Calculated properties

triclinic WS4 (P1) was studied in r²SCAN+rVV10, where its formation energy equals -0.5 eV/atom.

monoclinic MnCoB4 (P2_1/m) was studied in r2SCAN, where its formation energy equals -0.2 eV/atom.